DFT results

- Si(001)-(2×1):H surface, apart from the reacting sites, reaction SiH3Cl(g) → SiH3* + Cl* (dissociative adsorption) at neighbouring atoms of two dimers in one row (bare Si and bare Si), periodic surface cell, 2.36 nm²: transition-state theory on HSE06-D3(BJ)//r2SCAN+rVV10 (remark: r2SCAN+rVV10 missed its lab check on barriers) log10(rate/s⁻¹) per free site from the gas at 1 Torr, 400 °C 3.7, log10(rate/s⁻¹) per free site from the gas at 1 Torr, 600 °C 3.4, log10(rate/s⁻¹) per free site from the gas at 1 Torr, 800 °C 3.2, log10(rate/s⁻¹) per free site from the gas at 1 Torr, 1000 °C 3.1, log10[k(400 °C)/s⁻¹], starting from the adsorbed state 10.6, log10[k(600 °C)/s⁻¹], starting from the adsorbed state 10.8
- Ge(100)-(2×1), with one H on each dimer atom, etch step (*Ge)2GeF2 + H2O(g) → (*Ge)GeF2(OH) + *GeH (H2O breaking the Ge-Ge back bond; once the site has reacted with 1 HF), 1.28 nm² cell: transition-state theory on HSE06-D3(BJ)//r2SCAN+rVV10 (remark: r2SCAN+rVV10 missed its lab check on barriers) log10(r/s⁻¹) for barrier crossing per vacant site from the gas at 1 Torr and 25 °C -19.3, log10(r/s⁻¹) for barrier crossing per vacant site from the gas at 1 Torr and 250 °C -9.9, log10(r/s⁻¹) for barrier crossing per vacant site from the gas at 1 Torr and 600 °C -4.7, log base 10 of the per-second reaction rate constant of the adsorbed species at 25 °C -14.8, log base 10 of the per-second reaction rate constant of the adsorbed species at 250 °C -3.5, log base 10 of the per-second reaction rate constant of the adsorbed species at 600 °C 2.4
- α-cristobalite SiO$_{2}$(101) with single silanols (one OH per surface Si) at 4.9 per nm², reaction O-TaCl4* + SiH4 → O-TaHCl3* + SiH3Cl (ligand swap with a co-reactant; following O-H* + TaCl5 → O-TaCl4* + HCl; the grafted Ta is bonded to one O and one OH of the surface), periodic surface cell, 1.63 nm²: transition-state theory on r2SCAN+rVV10 (remark: not checked against measurements) log10(rate/s⁻¹) per free site from the gas at 1 Torr, 100 °C -7.9, log10(rate/s⁻¹) per free site from the gas at 1 Torr, 200 °C -5.5, log10(rate/s⁻¹) per free site from the gas at 1 Torr, 300 °C -4.0, log10(rate/s⁻¹) per free site from the gas at 1 Torr, 400 °C -2.8, log10[k(100 °C)/s⁻¹], starting from the adsorbed state -2.2, log10[k(200 °C)/s⁻¹], starting from the adsorbed state 0.8
- adsorbate-free Si(001)-(2×1) with one Ge atom immediately below the reaction site, reaction AsH3(g) → AsH2* + H* (dissociative adsorption) at the two atoms of one dimer (bare Si and bare Si), periodic surface cell, 2.36 nm²: transition-state theory on r2SCAN+rVV10 (remark: this method missed its lab check on barriers) log10(rate/s⁻¹) per free site from the gas at 1 Torr, 800 °C 4.4, log10(rate/s⁻¹) per free site from the gas at 1 Torr, 1000 °C 4.2, log10[k(400 °C)/s⁻¹], starting from the adsorbed state 8.8, log10[k(600 °C)/s⁻¹], starting from the adsorbed state 9.7, log10[k(800 °C)/s⁻¹], starting from the adsorbed state 10.3, log10[k(1000 °C)/s⁻¹], starting from the adsorbed state 10.7
- β-phase Si$_{3}$N$_{4}$ (0001) surface functionalized with NH$_{2}$ at 6.0 groups/nm² and NH at 6.0 groups/nm², etch step (*N)2(*NH)SnF + HF(g) → (*N)2SnF2···*NH2 (HF adding across the Sn-N back bond (to *NH); Sn in place of the reacting Si atom), supercell cross-section 1.50 nm²: transition-state theory on HSE06-D3(BJ)//r2SCAN+rVV10 with a ωB97M-V cluster correction (remark: r2SCAN+rVV10 missed its lab check on barriers; the saddle may be that of another motion) log10(r/s⁻¹) for barrier crossing per vacant site from the gas at 1 Torr and 250 °C 1.3, log10(r/s⁻¹) for barrier crossing per vacant site from the gas at 1 Torr and 600 °C 1.6, log base 10 of the per-second reaction rate constant of the adsorbed species at 25 °C -1.5, log base 10 of the per-second reaction rate constant of the adsorbed species at 250 °C 4.4, log base 10 of the per-second reaction rate constant of the adsorbed species at 600 °C 7.5
- adsorbate-free Si$_{0.75}$Ge$_{0.25}$(001)-(2×1) with its in-plane lattice constrained to that of Si (−1.0%), reaction GeH4(g) → GeH3* + H* (dissociative adsorption; GeH3 goes to the Ge atom and H to the Si atom) at the two atoms of one dimer (bare Si and bare Ge), periodic surface cell, 2.36 nm²: transition-state theory on r2SCAN+rVV10 (remark: this method missed its lab check on barriers; one random arrangement of the alloy; other bonds change too) log10(rate/s⁻¹) per free site from the gas at 1 Torr, 400 °C 3.3, log10(rate/s⁻¹) per free site from the gas at 1 Torr, 600 °C 3.3, log10(rate/s⁻¹) per free site from the gas at 1 Torr, 800 °C 3.4, log10(rate/s⁻¹) per free site from the gas at 1 Torr, 1000 °C 3.5, log10[k(400 °C)/s⁻¹], starting from the adsorbed state 9.6, log10[k(600 °C)/s⁻¹], starting from the adsorbed state 10.3
- surface-fluorinated monoclinic HfO$_{2}$($\bar{1}$11) (F coverage: 18.3 atoms/nm²), ligand transfer F* + AlCl(CH3)2 → Cl* + AlF(CH3)2, which hands Cl to a top Hf atom (originally bonded to 5 F and 3 O), 1.31 nm^2 surface supercell: transition-state theory on RPBE//r2SCAN+rVV10 (remark: r2SCAN+rVV10 missed its lab check on barriers; a lower path may exist; the products lie above the transition state; the starting site has a lower form; the surface is metastable, as it has a lower form) log10(rate/s⁻¹) per free site, from the gas at 1 Torr and 150 °C -12.9, log10(rate/s⁻¹) per free site, from the gas at 1 Torr and 250 °C -10.6, log10(rate/s⁻¹) per free site, from the gas at 1 Torr and 350 °C -9.1
- Cu(111) clean surface, reaction SiH2Cl2 → SiH2Cl* + Cl* (dissociative adsorption), periodic surface cell, 0.88 nm²: transition-state theory on r2SCAN+rVV10 (remark: this method missed its lab check on barriers) log10(rate/s⁻¹) per free site from the gas at 1 Torr, 300 °C 4.4, log10(rate/s⁻¹) per free site from the gas at 1 Torr, 400 °C 4.0, log10[k(100 °C)/s⁻¹], starting from the adsorbed state 6.7, log10[k(200 °C)/s⁻¹], starting from the adsorbed state 8.0, log10[k(300 °C)/s⁻¹], starting from the adsorbed state 8.8, log10[k(400 °C)/s⁻¹], starting from the adsorbed state 9.4
- NH$_{2}$- and H-covered AlN(10$\bar{1}$0), each outermost Al bearing one NH$_{2}$ and each outermost N one H, reaction N-H* + SiH2Cl2 → N-SiH2Cl* + HCl (first ligand exchange), periodic surface cell, 0.93 nm²: transition-state theory on ωB97M-V//r2SCAN+rVV10 (remark: r2SCAN+rVV10 missed its lab check on barriers; a barrierless path may exist; a higher saddle may lie on the way; the saddle may be that of another motion) log10(rate/s⁻¹) per free site from the gas at 1 Torr, 100 °C -4.1, log10(rate/s⁻¹) per free site from the gas at 1 Torr, 200 °C -3.1, log10(rate/s⁻¹) per free site from the gas at 1 Torr, 300 °C -2.4, log10(rate/s⁻¹) per free site from the gas at 1 Torr, 400 °C -1.9, log10[k(100 °C)/s⁻¹], starting from the adsorbed state -2.9, log10[k(200 °C)/s⁻¹], starting from the adsorbed state 0.6
- amorphous form of HfOF$_{2}$, ligand transfer F* + SiCl4 → Cl* + SiFCl3, which hands Cl to a top Hf atom (originally bonded to 6 F), 1.39 nm^2 surface supercell: transition-state theory on rev-vdW-DF2//r2SCAN+rVV10 (remark: r2SCAN+rVV10 missed its lab check on barriers; a higher saddle may lie on the way; one site of one small amorphous model) log10(rate/s⁻¹) per free site, from the gas at 1 Torr and 150 °C -6.1, log10(rate/s⁻¹) per free site, from the gas at 1 Torr and 250 °C -4.8, log10(rate/s⁻¹) per free site, from the gas at 1 Torr and 350 °C -3.8, log10 of the kinetic constant in s⁻¹ for the adsorbed molecule passing over the barrier at 150 °C 0.9, log10 of the kinetic constant in s⁻¹ for the adsorbed molecule passing over the barrier at 250 °C 3.1, log10 of the kinetic constant in s⁻¹ for the adsorbed molecule passing over the barrier at 350 °C 4.5
- bare Si(001)-2×1 surface with one C atom occupying the closest equivalent top-layer position that has no bond to the site, reaction PH3(g) → PH2* + H* (dissociative adsorption) at the two atoms of one dimer (bare Si and bare Si), periodic surface cell, 2.36 nm²: transition-state theory on HSE06-D3(BJ)//r2SCAN+rVV10 (remark: r2SCAN+rVV10 missed its lab check on barriers) log10(rate/s⁻¹) per free site from the gas at 1 Torr, 1000 °C 4.7, log10[k(400 °C)/s⁻¹], starting from the adsorbed state 7.4, log10[k(600 °C)/s⁻¹], starting from the adsorbed state 8.5, log10[k(800 °C)/s⁻¹], starting from the adsorbed state 9.3, log10[k(1000 °C)/s⁻¹], starting from the adsorbed state 9.8